| Crystal | Space group | System | Theory | Result |
|---|---|---|---|---|
| Y4BiSe2 | #63 | - | r²SCAN, intrinsic part, bands filled at 300 K | r²SCAN intrinsic SHC for a spin current polarized along its flow direction 64 ħ/e S/cm; spin Hall conductivity (r2SCAN) -126 ħ/e S/cm |
| YCu2 | #74 | (112) surface | r2SCAN | work function Φ 3.5 eV |
| Zr6AlO | R-3 | - | r2SCAN | modulus of rigidity (G) 44 GPa; tensile modulus 117 GPa |
| Ag2ZnSnSeS3 | #8 | - | r2SCAN | electron-phonon coupling strength calculated with r2SCAN at a hole concentration of 0.1 per atom 0.31; logarithmic average phonon frequency ω_log at 0.1 holes per atom in r2SCAN 9.5 meV; anisotropic Tc at a doping of 0.1 holes per atom (r2SCAN) 0.0 K; superconducting critical temperature Tc at a hole concentration of 0.1 per atom in r2SCAN 0.0 K |
| Nb4GaC3 | #194 | - | r²SCAN+rVV10, from the optical spectrum | intraband plasma frequency 3.50 eV |
| La2SeS2 | #164 | - | HSE06+D3 | theoretical direct band gap 3.05 eV; theoretical electronic band gap Eg with SOC included 2.93 eV; calculated density 5.24 g cm⁻³; formation energy with respect to competing phases 57 meV/atom |
| Tm3Ru2Ge3 | #63 | - | PBEsol | E_form -0.8 eV atom⁻¹ |
| HgSn2As2 | #166 | - | r²SCAN+rVV10 | E_form 0.0 eV atom⁻¹ |
| ScMoGe | #62 | - | r2SCAN | E_form -0.6 eV atom⁻¹ |
| Fe2Pt5 | #15 | - | r2SCAN | modulus of rigidity (G) 68 GPa; tensile modulus 185 GPa |
| NaSbTe2 | #166 | - | HSE06+D3, of the electrons alone, at long wavelengths | index of refraction 3.797; linear birefringence 1.354 |
| Ge3Sb4O12 | I-43d | - | HSE06 | four-phonon scattering fraction for heat-carrying phonons at 300 K (BTE, HSE06) 8.3 % |
| Hf4PdCu | #65 | (100) surface | r2SCAN | work function Φ 3.9 eV |
| Ba5LaO6 | #12 | - | r2SCAN | 300 K resistivity of 8-nm-wide square nanowires from r2SCAN, corrected for spin-orbit interaction where applicable 86.6 μΩ cm; Drude scattering time τ at 300 K 14.1 fs; Ziman resistivity ρe-ph at T = 77 K (r²SCAN plus SOC correction, if any) 5.88 μΩ cm; intraband plasma energy at the r2SCAN level 2.70 eV; r2SCAN phonon-limited temperature coefficient of resistivity α at 300 K with any correction for spin-orbit coupling 0.386 % per K; ratio of worst-direction to best-direction resistivity in r2SCAN, after any SOC correction 1.51 |
| Li4IrO5 | I4/m | - | r2SCAN | magnetic moment 0.0 μB per atom |
| NaLiSe | #62 | - | r²SCAN+rVV10 | calculated density 3.14 g cm⁻³; formation energy with respect to competing phases -20 meV/atom; atomisation energy per atom 3.17 eV atom⁻¹ |